Calculated properties

B2GP-PLYP-D3(BJ)//ωB97X-D3(BJ) predicts that gaseous Mo(MeCp)(CO)⁺ (triplet, cation of: carbonyl(methylcyclopentadienyl)molybdenum) (remark: the singlet is spin-contaminated, so the true gap is probably about twice this) has a singlet–triplet splitting ΔEST (singlet minus triplet, no ZPE) of 0.28 eV.
r²SCAN-D4//ωB97X-D3(BJ) predicts that gaseous IrMe (name: methyliridium) (remark: the singlet is spin-contaminated, so the true gap is probably about twice this) has a singlet–triplet splitting ΔEST (singlet minus triplet, no ZPE) of 0.39 eV.
PBE0-D3(BJ)//ωB97X-D3(BJ) predicts that gaseous Ru(acac)3⁺ (triplet, cation of: tris(acetylacetonato)ruthenium) (remark: the singlet is spin-contaminated, so the true gap is probably about twice this) has a singlet–triplet splitting ΔEST (singlet minus triplet, no ZPE) of 0.26 eV.
PBE0-D3(BJ)//ωB97X-D3(BJ) gives gaseous MoH2Cl3⁻ (triplet, anion of: trichlorodihydridomolybdenum) (remark: the singlet is spin-contaminated, so the true gap may differ much) a singlet–triplet splitting ΔEST (singlet minus triplet, no ZPE) of 0.31 eV.
ωB97M-V//ωB97X-D3(BJ) gives gaseous NiCpH (name: (cyclopentadienyl)hydridonickel) (remark: the singlet is spin-contaminated, so the true gap is probably about twice this) a singlet–triplet splitting ΔEST (singlet minus triplet, no ZPE) of 0.42 eV.
ωB97M-V//ωB97X-D3(BJ) gives gaseous RhS2⁺ (triplet, rearranged, cation of: rhodium disulfide) (remark: the singlet is spin-contaminated, so the true gap is probably about twice this; a ground state's spin is unsure) a singlet–triplet splitting ΔEST (singlet minus triplet, no ZPE) of 0.01 eV.
r²SCAN-D4//ωB97X-D3(BJ) gives gaseous Zr(OiPr)⁺ (triplet, cation of: isopropoxozirconium) (remark: the singlet is spin-contaminated, so the true gap is probably about twice this) a singlet–triplet splitting ΔEST (singlet minus triplet, no ZPE) of 0.21 eV.
PBE0-D3(BJ)//ωB97X-D3(BJ) gives gaseous Mo(NtBu)F⁺ (triplet, cation of: (tert-butylimido)fluoromolybdenum) (remark: the singlet is spin-contaminated, so the true gap is probably about twice this) a singlet–triplet splitting ΔEST (singlet minus triplet, no ZPE) of 0.38 eV.
PBE0-D3(BJ)//ωB97X-D3(BJ) gives gaseous Ni(dmamp)⁺ (triplet, cation of: (1-dimethylamino-2-methyl-2-propoxo)nickel) (remark: the singlet is spin-contaminated, so the true gap may differ much) a singlet–triplet splitting ΔEST (singlet minus triplet, no ZPE) of 0.32 eV.
B2GP-PLYP-D3(BJ)//ωB97X-D3(BJ) gives gaseous ZrCl(OEt) (name: chloro(ethoxo)zirconium) (remark: the singlet is spin-contaminated, so the true gap may differ much; a ground state's spin is unsure) a singlet–triplet splitting ΔEST (singlet minus triplet, no ZPE) of 0.10 eV.
B2GP-PLYP-D3(BJ)//ωB97X-D3(BJ) gives gaseous B(CO)⁻ (triplet, anion of: carbonylboron) (remark: the singlet is spin-contaminated, so the true gap is probably about twice this) a singlet–triplet splitting ΔEST (singlet minus triplet, no ZPE) of 0.22 eV.
PBE0-D3(BJ)//ωB97X-D3(BJ) gives gaseous Nb(NtBu)H2⁻ (triplet, anion of: (tert-butylimido)dihydridoniobium) (remark: the singlet is spin-contaminated, so the true gap is probably about twice this) a singlet–triplet splitting ΔEST (singlet minus triplet, no ZPE) of 0.24 eV.